r2SCAN+rVV10 on rev-vdW-DF2 geometries run on clean rutile SnO₂ (110) surface, ordered monolayer of the phosphonic acid C11H25O4P (R-PO(OH)2 → RPO3H* + H*, R = 11-hydroxyundecyl, H* on a surface anion), packing density 4.66 molecules/nm², 2 per supercell (remark: not checked against measurements; sensitive to the slab's thickness; not every molecule is bonded to the surface; a proton has passed between the heads, so the equation gives their average form) finished: ΔE_rxn per molecule (vs uncoated surface + gas, negative if favourable) = -3.87 eV
BEEF-vdW on rev-vdW-DF2 geometries run on hydroxylated monoclinic HfO2(-111), with 2.3 terminal OH and 2.3 bridging OH per nm², ordered monolayer of the silanetriol C4H12O3Si (O-H* + R-Si(OH)3 → O-Si(OH)2R* + H2O, R = butyl), 2.29 molecules per nm², 1 per cell (remark: not checked against measurements; the silanes aren't cross-linked; protons moved, so the layer isn't quite the equation's product; includes a rearrangement of the surface) finished: ΔE_rxn per molecule (vs uncoated surface + gas, negative if favourable) = -1.41 eV
BEEF-vdW on rev-vdW-DF2 geometries run on bare Cu(100), ordered monolayer of the thiol C11H25NS (R-SH → RS* + ½ H2, R = 11-aminoundecyl), 5.26 molecules per nm², 2 per cell (remark: not checked against measurements; without the metal adatoms that real thiolates bind) finished: ΔE_rxn per molecule (vs uncoated surface + gas, negative if favourable) = -1.68 eV
optB88-vdW on rev-vdW-DF2 geometries run on bare rutile TiO2(110), ordered monolayer of the amine C10H6F17N (R-NH2 → RNH2*, R = 1H,1H,2H,2H-perfluorodecyl), 3.49 molecules per nm², 2 per cell (remark: not checked against measurements; sensitive to the slab's thickness) finished: ΔE_rxn per molecule (vs uncoated surface + gas, negative if favourable) = -2.39 eV